r²SCAN+SOC predicts that n-type carriers in cubic rubidium lead trichloride has a Seebeck coefficient at 300 K (doping 1e+18 per cm³) of -281 μV/K, a Seebeck coefficient at 300 K (doping 1e+19 per cm³) of -114 μV/K and a Seebeck coefficient at 300 K (doping 1e+20 per cm³) of -36 μV/K.
HSE06+SOC predicts that n-type carriers in α-Ce(SO4)2·4H2O (remark: The electrons are so heavy that they may hop rather than move in bands, which the calculation assumes) has a Seebeck coefficient at 300 K (doping 1e+18 per cm³) of -895 μV/K, a Seebeck coefficient at 300 K (doping 1e+19 per cm³) of -697 μV/K, a Seebeck coefficient at 300 K (doping 1e+20 per cm³) of -499 μV/K and a Seebeck coefficient at 300 K (doping 1e+21 per cm³) of -300 μV/K.
HSE06+SOC gives n-type carriers in Cu2O3 (copper sesquioxide) (Fdd2) a Seebeck coefficient at 300 K (doping 1e+18 per cm³) of -593 μV/K, a Seebeck coefficient at 300 K (doping 1e+19 per cm³) of -397 μV/K, a Seebeck coefficient at 300 K (doping 1e+20 per cm³) of -213 μV/K and a Seebeck coefficient at 300 K (doping 1e+21 per cm³) of -63 μV/K.
r²SCAN+SOC gives n-type carriers in AgYBaSe3 (Cmcm) a Seebeck coefficient at 300 K (doping 1e+18 per cm³) of -457 μV/K, a Seebeck coefficient at 300 K (doping 1e+19 per cm³) of -263 μV/K, a Seebeck coefficient at 300 K (doping 1e+20 per cm³) of -100 μV/K and a Seebeck coefficient at 300 K (doping 1e+21 per cm³) of -27 μV/K.
HSE06+SOC predicts that n-type carriers in ZnMg2CaF8 (Cmmm) has a Seebeck coefficient at 300 K (doping 1e+18 per cm³) of -416 μV/K, a Seebeck coefficient at 300 K (doping 1e+19 per cm³) of -224 μV/K and a Seebeck coefficient at 300 K (doping 1e+20 per cm³) of -74 μV/K.
r²SCAN+SOC predicts that n-type carriers in ordered InAs0.75P0.25 (P-43m) (remark: The undoped crystal's own electrons and holes change the coefficient by 10 μV/K or more up to 10¹⁸ per cm³ at 900 K, and the second set's often at heavier doping and lower temperature too. Those values hang on the gap, and on giving electrons and holes the same relaxation time. r2SCAN usually makes a gap too narrow. HSE06 gives these bands a gap of 0.57 eV) has a Seebeck coefficient at 300 K (doping 1e+18 per cm³) of -94 μV/K and a Seebeck coefficient at 300 K (doping 1e+19 per cm³) of -35 μV/K.
r²SCAN+SOC predicts that hole transport in BiSr4SbO (I4mm) (remark: The undoped crystal's own electrons and holes change the coefficient by 10 μV/K or more up to 10¹⁸ per cm³ at 900 K, and the second set's often at heavier doping and lower temperature too. Those values hang on the gap, and on giving electrons and holes the same relaxation time. r2SCAN usually makes a gap too narrow. HSE06 gives these bands a gap of 1.11 eV) has a Seebeck coefficient at 300 K (doping 1e+18 per cm³) of 406 μV/K, a Seebeck coefficient at 300 K (doping 1e+19 per cm³) of 220 μV/K, a Seebeck coefficient at 300 K (doping 1e+20 per cm³) of 86 μV/K and a Seebeck coefficient at 300 K (doping 1e+21 per cm³) of 21 μV/K.
r²SCAN+SOC predicts that hole transport in BN (boron nitride) (P-6m2) has a Seebeck coefficient at 300 K (doping 1e+18 per cm³) of 722 μV/K, a Seebeck coefficient at 300 K (doping 1e+19 per cm³) of 523 μV/K, a Seebeck coefficient at 300 K (doping 1e+20 per cm³) of 324 μV/K and a Seebeck coefficient at 300 K (doping 1e+21 per cm³) of 122 μV/K.
HSE06+SOC gives n-type carriers in defect chalcopyrite mercury selenogallate a Seebeck coefficient at 300 K (doping 1e+18 per cm³) of -255 μV/K, a Seebeck coefficient at 300 K (doping 1e+19 per cm³) of -95 μV/K and a Seebeck coefficient at 300 K (doping 1e+20 per cm³) of -26 μV/K.
r²SCAN+SOC gives holes in K2Se2 (P-62m) (remark: The undoped crystal's own electrons and holes change the coefficient by 10 μV/K or more up to 10¹⁹ per cm³ at 900 K, and the second set's often at heavier doping and lower temperature too. Those values, of which some even have their sign reversed, hang on the gap, and on giving electrons and holes the same relaxation time. r2SCAN usually makes a gap too narrow. HSE06 gives these bands a gap of 1.54 eV) a Seebeck coefficient at 300 K (doping 1e+18 per cm³) of 564 μV/K, a Seebeck coefficient at 300 K (doping 1e+19 per cm³) of 366 μV/K, a Seebeck coefficient at 300 K (doping 1e+20 per cm³) of 181 μV/K and a Seebeck coefficient at 300 K (doping 1e+21 per cm³) of 60 μV/K.
HSE06+SOC predicts that n-type carriers in Cs2Te3 (Cmc21) has a Seebeck coefficient at 300 K (doping 1e+18 per cm³) of -445 μV/K, a Seebeck coefficient at 300 K (doping 1e+19 per cm³) of -251 μV/K, a Seebeck coefficient at 300 K (doping 1e+20 per cm³) of -91 μV/K and a Seebeck coefficient at 300 K (doping 1e+21 per cm³) of -16 μV/K.
HSE06+SOC predicts that n-type carriers in Al2GaAs3 (Cc) has a Seebeck coefficient at 300 K (doping 1e+18 per cm³) of -472 μV/K, a Seebeck coefficient at 300 K (doping 1e+19 per cm³) of -277 μV/K, a Seebeck coefficient at 300 K (doping 1e+20 per cm³) of -111 μV/K and a Seebeck coefficient at 300 K (doping 1e+21 per cm³) of -40 μV/K.
HSE06+SOC gives hole transport in IrSnS (P21/c) a Seebeck coefficient at 300 K (doping 1e+18 per cm³) of 400 μV/K, a Seebeck coefficient at 300 K (doping 1e+19 per cm³) of 211 μV/K, a Seebeck coefficient at 300 K (doping 1e+20 per cm³) of 76 μV/K and a Seebeck coefficient at 300 K (doping 1e+21 per cm³) of 32 μV/K.
HSE06+SOC predicts that n-type carriers in Cd2HgSe3 (Cc) has a Seebeck coefficient at 300 K (doping 1e+18 per cm³) of -178 μV/K and a Seebeck coefficient at 300 K (doping 1e+19 per cm³) of -55 μV/K.
r²SCAN+SOC predicts that n-type carriers in SmTaO4 (samarium orthotantalate) (P2/c) has a Seebeck coefficient at 300 K (doping 1e+18 per cm³) of -617 μV/K, a Seebeck coefficient at 300 K (doping 1e+19 per cm³) of -419 μV/K, a Seebeck coefficient at 300 K (doping 1e+20 per cm³) of -227 μV/K and a Seebeck coefficient at 300 K (doping 1e+21 per cm³) of -71 μV/K.
HSE06+SOC gives hole transport in Mg7Sr6H26 (C2/m) a Seebeck coefficient at 300 K (doping 1e+18 per cm³) of 632 μV/K, a Seebeck coefficient at 300 K (doping 1e+19 per cm³) of 434 μV/K, a Seebeck coefficient at 300 K (doping 1e+20 per cm³) of 237 μV/K and a Seebeck coefficient at 300 K (doping 1e+21 per cm³) of 47 μV/K.